PBE+D3(BJ) predicts that monoclinic ordered Cd₀.₅Zn₀.₅ClBr (space group Cm) (biaxial ε∥ = +2%, (100) plane) has a cell volume per atom of 26 Å3/atom.

GGA-PBE predicts that W3Ti2 (space group Fmmm) has a cell volume per atom of 16 Å3/atom.